Simulation summary

* InVNbC [No. 164]: DFT-HSE06 calculated energy gap 0.00 eV
* SbBSe [No. 166], +4.5% biaxial strain in the (0001) plane: r2SCAN+rVV10 density of electronic states g(E) within roughly 0.2 eV on either side of the Fermi level 0.150 states/eV per atom, strain energy E_s 38.58 meV per atom, mean in-plane stress σ_∥ (positive = tensile) 6.604 GPa
* GaCdTiMg [No. 47], -1.5% biaxial strain in the (010) plane: PBEsol+DMFT maximum dynamically screened moment of a d shell in the paramagnetic state 0.361 μB, instantaneous d-shell moment (maximum over sites) 1.768 μB, quasiparticle mass renormalization 1.339
* Cs2CaMgAg2S4 [C222]: SevenNet-0+D3(BJ) (machine-learned potential) bulk modulus B_0 24 GPa
* Pd3Fe5Pt2 [No. 10], on the lattice of Mn2Fe5Pd3: DFT-HSE06 (remark: doubtful: the cell isn't fully relaxed) calculated energy gap 0.00 eV
* Nb2TaCN2 [No. 156]: DFT (LDA) density of electronic states g(E) within roughly 0.2 eV on either side of the Fermi level 0.406 states/eV per atom
* Al8AsP3Sb4 [C2]: DFT-r2SCAN formation energy per atom -0.45 eV atom⁻¹
* Ta2CrFeRu2 [C2/m], +4.5% uniaxial strain along [100], other dimensions held: DFT-PBEsol density of electronic states g(E) within roughly 0.2 eV on either side of the Fermi level 1.121 states/eV per atom, DOS spin polarization near E_F -13.91 %, largest local magnetic moment (spin contribution) 1.610 μB, strain energy E_s 34.47 meV per atom, uniaxial stress σ (positive in tension) 16.57 GPa
* CuCoNiIr [No. 156]: SevenNet-l3i5 (machine-learned potential) elastic tensor component C44 43.89 GPa, Poisson's ratio (Voigt–Reuss–Hill average) 0.365, polycrystalline P-wave velocity 4.698 km/s, aggregate shear-wave velocity V_S 2.163 km/s, elastic-constant Debye temperature T_D 314.6 K
* Co7Mn [No. 225], +1% biaxial strain in the (001) plane: DFT-PBEsol mean in-plane stress σ_∥ (positive = tensile) 2.600 GPa
* kagome iron germanide: PBEsol+DMFT maximum dynamically screened moment of a d shell in the paramagnetic state 1.026 μB, instantaneous d-shell moment (maximum over sites) 1.919 μB, quasiparticle mass renormalization 2.566
* Cd3Pb2SeTe4 [No. 107], at 4.5 GPa: DFT-r2SCAN unit cell dimension a 4.309 Å, unit-cell parameter c 29.83 Å, calculated density 8.041 g/cc, mean nearest-neighbour distance 2.905 Å, smallest first-neighbour distance of tellurium 2.828 Å, first-shell Te bond distance (max.) 3.152 Å
* Sn6Cu4AuCo [No. 164], at 20 GPa: DFT-r2SCAN ΔV/V -13.31 %
* ScYLa2O6 [No. 187], -3% uniaxial strain along [0001]: DFT-HSE06 unit cell dimension a 6.088 Å, unit-cell parameter c 5.967 Å, calculated density 4.402 g/cc, mean nearest-neighbour distance 2.236 Å, smallest first-neighbour distance of scandium 2.188 Å, first-shell Sc bond distance (max.) 2.188 Å
* WPd3SSe4 [No. 156]: rev-vdW-DF2 volume per atom 19.9 Å³ per atom
* Co3AlRu3 [No. 160], -2.4% uniaxial strain along [0001]: DFT-PBEsol (remark: not the ground state) volume per atom 12.1 Å³ per atom